First-principles data

r2SCAN+SOC gives Hg substituting for In (site 7 of 8) in In8P4As3Sb (Cm) (1 in 16) (remark: doubtful: it includes the strain energy of another functional's geometry) a substitution energy E_sub of 1.2 eV.
DFT-HSE06 predicts that a tellurium substitutional on antimony in LaZnSbS (R-3m) (1 in every 8 substituted) (remark: doubtful: it includes the strain energy of another functional's geometry) has a substitution energy E_sub of -0.3 eV.
DFT-HSE06 predicts that Ti substituting for Ta in Ta2VRh (P42/mmc) (1 in 16) has a substitution energy E_sub of -0.4 eV.
DFT (LDA) gives a gold substitutional on copper in Mg6Pd2Cu (P-3m1) (1 in every 4 substituted) (remark: doubtful: it includes the strain energy of another functional's geometry) a substitution energy E_sub of -1.2 eV.
r2SCAN+SOC gives a tantalum substitutional on scandium in ScRhPt2 (P4/mmm) (1 in every 8 substituted) (remark: doubtful: it includes the strain energy of another functional's geometry) a substitution energy E_sub of 0.4 eV.
r2SCAN-L predicts that Sn substituting for Cr (next to 4 Cr and 4 Ti) in TiCr2Mn (F-43m) (1 in 16) (remark: doubtful: it includes the strain energy of another functional's geometry) has a substitution energy E_sub of 1.0 eV.
r2SCAN+SOC gives Mo substituting for Ta in TiSi3TaC5 (P3m1) (1 in 4) (remark: doubtful: it includes the strain energy of another functional's geometry) a substitution energy E_sub of 0.9 eV.
DFT (LDA) gives a palladium substitutional on indium in InSb-I (1 in every 16 substituted) (remark: doubtful: it includes the strain energy of another functional's geometry) a substitution energy E_sub of 0.6 eV.
DFT-r2SCAN predicts that C substituting for N in Ca2IrInN (P4/mmm) (1 in 6) has a substitution energy E_sub of 0.8 eV.
PET-OMat-S (machine-learned potential) predicts that a gold substitutional on palladium in PdSn5 (Fmmm) (1 in every 4 substituted) has a substitution energy E_sub of 0.6 eV.
rMS-RPBEl predicts that V substituting for Mo in A15 Mo3Pt (Pm-3n) (1 in 24) (remark: doubtful: it includes the strain energy of another functional's geometry) has a substitution energy E_sub of -0.5 eV.
r2SCAN+rVV10 gives a germanium substitutional on silicon in ordered ZnSn0.5Si0.5N2 (Pmn21) (1 in every 4 substituted) a substitution energy E_sub of 2.5 eV.
DFT-r2SCAN gives a calcium substitutional on zirconium (15-fold site) in D88 Zr5Si3 (1 in every 20 substituted) a substitution energy E_sub of 1.3 eV.
SevenNet-0 (machine-learned potential) gives a palladium substitutional on ruthenium (next to 8 Ru and 4 Ti) in TiTaRu6 (P4/mmm) (1 in every 24 substituted) a substitution energy E_sub of -0.4 eV.
DFT-r2SCAN gives F substituting for B in V3B2 (P4/mbm) (1 in 12) a substitution energy E_sub of 0.9 eV.
DFT-PBEsol predicts that a bismuth substitutional on silver in PtAg3 (Pm-3m) (1 in every 24 substituted) has a substitution energy E_sub of -0.4 eV.
DFT-HSE06 gives a chromium substitutional on silicon in Cu2HgSiS4 (Pmn21) (1 in every 4 substituted) a substitution energy E_sub of 1.1 eV.
DFT-r2SCAN gives Pt substituting for Al (next to 6 Al and 8 Ru) in Ru2Al3 (I4/mmm) (1 in 15) a substitution energy E_sub of 1.7 eV.
PET-MAD-S 1.6 (machine-learned potential) predicts that Au substituting for Ag in Ba2AgZn3 (Fmmm) (1 in 4) has a substitution energy E_sub of -0.9 eV.
DFT-PBEsol predicts that S substituting for O in Ba2NiOsO6 (Fm-3m) (1 in 24) has a substitution energy E_sub of 3.2 eV.
r2SCAN+SOC gives a bismuth substitutional on tin in NbMoSn4 (I4/mcm) (1 in every 16 substituted) (remark: doubtful: it includes the strain energy of another functional's geometry) a substitution energy E_sub of 0.5 eV.
DFT-r2SCAN gives a lead substitutional on molybdenum in Hf2MoPd (P4/mmm) (1 in every 8 substituted) a substitution energy E_sub of 0.9 eV.
SOGGA gives an indium substitutional on lead (site 1 of 2) in Pb3O4 (Pbam) (1 in every 12 substituted) (remark: doubtful: it includes the strain energy of another functional's geometry) a substitution energy E_sub of -0.7 eV.
r2SCAN+rVV10 predicts that a scandium substitutional on strontium in perovskite SrHfS3 (1 in every 8 substituted) (remark: doubtful) has a substitution energy E_sub of 1.5 eV.
MACE-MPA-0 (machine-learned potential) gives Au substituting for Pd (9-fold site) in CaPd4Ga6 (P-6m2) (1 in 12) a substitution energy E_sub of 0.7 eV.
MS0 gives a hydrogen substitutional on oxygen (6-fold site) in antiferrodistortive SrTiO3 (1 in every 24 substituted) (remark: doubtful: it includes the strain energy of another functional's geometry) a substitution energy E_sub of 4.5 eV.
r2SCAN-L gives an iridium substitutional on tungsten in 2H-WSe2 (1 in every 8 substituted) (remark: doubtful: it includes the strain energy of another functional's geometry) a substitution energy E_sub of 2.8 eV.
DFT (LDA) gives a nickel substitutional on aluminum (site 3 of 3) in FeAl6 (Cmcm) (1 in every 24 substituted) (remark: doubtful: it includes the strain energy of another functional's geometry) a substitution energy E_sub of -0.2 eV.
MACE-MPA-0 (machine-learned potential) predicts that a nickel substitutional on cobalt in CoWP2 (P63/mmc) (1 in every 8 substituted) has a substitution energy E_sub of 0.1 eV.
BEEF-vdW predicts that Ga substituting for Al in Ti3Cu4Al2 (P-3m1) (1 in 8) (remark: doubtful: it includes the strain energy of another functional's geometry) has a substitution energy E_sub of 0.2 eV.
PET-OMat-S (machine-learned potential) gives a selenium substitutional on ruthenium in FeSi-type RuGe (1 in every 16 substituted) a substitution energy E_sub of 2.2 eV.
PET-OMat-S (machine-learned potential) gives a substitutional selenium impurity in 3R graphite (C) (1 in every 50 substituted) (remark: doubtful: it includes the strain energy of another functional's geometry) a substitution energy E_sub of 5.1 eV.